DFT-r2SCAN gives La4Os6O19 in I23 an interband ε2 (0.5 eV) of 11, an interband ε2 (0.75 eV) of 10, an interband ε2 (1 eV) of 9.3, an interband ε2 (1.25 eV) of 6.2, an interband ε2 (1.5 eV) of 3.7 and an interband ε2 (2 eV) of 1.7.
DFT-r2SCAN predicts that Hf2Co3Ir in R-3m has an electrons per atom (filled shells, Hf 5d) of 3.1, a band centre from the Fermi level (filled shells, Hf 5d) of -2.88 eV, an electrons per atom (filled shells, Co 3d) of 7.7, a band centre from the Fermi level (filled shells, Co 3d) of -2.69 eV, an electrons per atom (filled shells, Ir 5d) of 8.0 and a band centre from the Fermi level (filled shells, Ir 5d) of -3.55 eV.
DFT-r2SCAN gives monazite-type LaAsO4 an elastic constant (C11) of 210 GPa, an elastic constant (C12) of 58.9 GPa, an elastic constant (C13) of 65.3 GPa, an elastic constant (C22) of 189 GPa, an elastic constant (C23) of 70.7 GPa and an elastic constant (C33) of 174 GPa.
r2SCAN+U shifted to the HSE06 gap gives K2Fe(TeO4)2·2H2O in P-1 a calculated onset above band gap of 0.62 eV, an onset of direct absorption at 10 per μm of 4.13 eV, a direct absorption at 589 nm of 0.65 per μm and an efficiency of an ideal solar cell 0.5 μm thick by direct absorption of 13.5 %.
DFT-r2SCAN predicts that Ti3Mo2 in R-3m has a volume of 16.2 Å³ per atom.
DFT-r2SCAN predicts that TiCuSi in Pnma has an interband ε2 (0.5 eV) of 53, an interband ε2 (0.75 eV) of 29, an interband ε2 (1 eV) of 25, an interband ε2 (1.25 eV) of 27, an interband ε2 (1.5 eV) of 26 and an interband ε2 (2 eV) of 18.
DFT-r2SCAN predicts that Au2CuGa in P4/mmm has a reflectance (450 nm) of 55 %, a reflectance (550 nm) of 65 %, a reflectance (633 nm) of 72 % and a reflectance (650 nm) of 72 %.
r2SCAN+rVV10 shifted to the HSE06 gap predicts that C7H5NO4 in P-1 has a refractive index at long wavelengths of 1.81, an electronic permittivity of 3.29, a refractive index at 589 nm of 1.87, a birefringence at long wavelengths of 0.377, a birefringence at 589 nm of 0.433 and a Abbe number of 18.
DFT-r2SCAN gives SrAg3Si in P4/nmm a reflectance (450 nm) of 60 %, a reflectance (550 nm) of 63 %, a reflectance (633 nm) of 58 % and a reflectance (650 nm) of 57 %.
DFT-r2SCAN predicts that CaAsP2 in P-1 has an elastic constant (C24) of -18.6 GPa, an elastic constant (C25) of 9.0 GPa, an elastic constant (C26) of 2.8 GPa, an elastic constant (C34) of 14.5 GPa, an elastic constant (C35) of -1.6 GPa and an elastic constant (C36) of -6.6 GPa.
DFT-r2SCAN predicts that Pd8AuGa2 in C2/m has a mean Bader charge (Pd) of -0.16 e, a mean Bader charge (Au) of -0.20 e and a mean Bader charge (Ga) of 0.73 e.
r2SCAN shifted to the HSE06 gap predicts that Li2ThS3 in C2/m has an onset of direct absorption at 1 per μm of 3.69 eV, a calculated onset above band gap of 0.32 eV, an onset of direct absorption at 10 per μm of 3.97 eV, a direct absorption at 589 nm of 0.00 per μm and an efficiency of an ideal solar cell 0.5 μm thick by direct absorption of 0.7 %.
r2SCAN+rVV10 predicts that NaGa5I6 in C2/m has an electrons per atom (filled shells, Ga 4s) of 1.9, a band centre from the valence band top (filled shells, Ga 4s) of -3.94 eV, an electrons per atom (filled shells, Ga 4p) of 1.1, an electrons per atom (filled shells, I 5p) of 5.2 and a band centre from the valence band top (filled shells, I 5p) of -2.66 eV.
r2SCAN+rVV10 gives C11H11BF2O3S in P-1 a calculated least direct gap of 2.47 eV.
DFT-r2SCAN predicts that La6Zn5Ge in Cmmm has a mean Bader charge (La) of 1.17 e, a mean Bader charge (Zn) of -1.07 e and a mean Bader charge (Ge) of -1.71 e.
DFT-r2SCAN gives MgPtBi in F-43m a formation energy of -0.60 eV per atom.